Calculated properties

[r2SCAN on HSE06 geometries] 4H-SiC (P63mc), O on C's site next to S on C's site, 4H polytype, charge +1, spin 1/2, on the hexagonal site of C and the hexagonal site of C, about C1 symmetry, nucleus: O with 3 Si at 1.77 to 1.87 Å, part of the defect, 1.81 Å from the atom with the most spin (remark: probably depends on the cell's size; sensitive to the k-mesh): eQV_zz/h at the ¹⁷O nucleus = 6.49 MHz, local spin population from Voronoi analysis = 0.025 electrons
[PBEsol on HSE06 geometries] HZO (#7), substitutional aluminum on the zirconium site paired with substitutional titanium on the hafnium site (Al_{Zr}–Ti_{Hf}), polar orthorhombic phase, Hf and Zr in alternate (001) planes, charge 0, spin 1/2, about C1 symmetry, nucleus: Zr with 7 O at 2.03 to 2.30 Å, 3.69 Å from the atom with the most spin (remark: a lower, rearranged state exists): local spin population from Voronoi analysis = -0.001 electrons
[DFT-HSE06] monoclinic gallium oxide, substitutional carbon on the oxygen site paired with substitutional calcium on the gallium site (C_{O}–Ca_{Ga}), charge 0, spin 1/2, on the O site with 3 Ga at a mean 1.91 Å and the Ga site with 6 O at a mean 2.00 Å, about C1 symmetry, nucleus: Ca with 5 O at 2.16 to 2.34 Å and 1 C at 2.58 Å, part of the defect, 2.58 Å from the atom with the most spin: eQV_zz/h for ⁴³Ca = -5.40 MHz, EFG asymmetry parameter η = 0.34, local spin population from Voronoi analysis = 0.039 electrons, integrated s spin density inside the atomic PAW sphere = 0.008 electrons, p-orbital spin population in the atom's PAW sphere = 0.004 electrons, atomic d spin population ρd (PAW sphere) = 0.015 electrons
[G0W0@r2SCAN + r2SCAN relaxation energies] AlGa₃P₄ (#215), substitutional platinum on the aluminum site (Pt_{Al}), ordered phase of the alloy (remark: spin-orbit coupling matters here, and is left out; less sure for a partly filled d or f shell; a charge may not be stable; a doubtful quasiparticle; not converged with the cell's size; not checked against measurements): trap level Et − Ev (2+/+) = 0.17 eV
[LAK on r2SCAN geometries] Sn-doped anatase TiO₂ (I41/amd) with 1.56% of the Ti sites substituted (4.6×10²⁰ cm⁻³), neutral dopants arranged periodically, fixed undoped r2SCAN cell, without spin-orbit interaction (remark: not checked against measurements): conduction band velocity normalized to the undoped band's at the level one electron per dopant would reach (corrected for the dopant array's band folding) = 0.99, retained spectral weight (unfolded conduction band, at the level for 1 electron/dopant) = 97 %, Sn contribution to the conduction band at the energy reached by filling it with one electron per dopant = 0.0 %, percentage contribution of the replaced atom to the undoped conduction band, at the level it would fill to if each dopant gave one electron = 1.5 %
[DFT-PBEsol] hydroxylated monoclinic ZrO2(-111), with 4.5 bridging OH per nm², band of the bend of OH bonded to Hf and two Zr (the lower in wavenumber of 2 such; one mode per cell) at the reacting site before the step O-H* + O-HfCl3* → (O)2HfCl2* + HCl (earlier: HfCl4 binds at O-H and loses Cl as HCl), 1.3 nm² cell (remark: not checked against measurements): infrared intensity per cell for polarization perpendicular to the surface = 14 km/mol
[binary-encounter-Bethe (BEB) theory on Hartree-Fock orbitals with an ωB97M-V threshold] gaseous NbHEt4, name: tetraethylhydridoniobium (remark: not checked against measurements): total cross section for ionization by electron impact at 70 eV = 28.2 Å², total cross section for ionization by electron impact at 100 eV = 27.3 Å², total cross section for ionization by electron impact at 200 eV = 21.4 Å², total cross section for ionization by electron impact at 500 eV = 12.5 Å², total cross section for ionization by electron impact at 1000 eV = 7.52 Å²
[LAK on r2SCAN geometries] a-InZnO (In:Zn = 1:2), O atom (bonded to 3 In and 1 Zn; 2.46 Å from the defect) at interstitial H (charge +1; as a hydroxyl; nearest metals Zn at 2.5 Å, In at 2.6 Å, Zn at 2.6 Å, Zn at 2.6 Å and In at 3.0 Å) (remark: such values missed their lab check; a learned potential made the glass; includes a lasting rearrangement of the glass): C_Q (e²qQ/h) of ¹⁷O = -2.85 MHz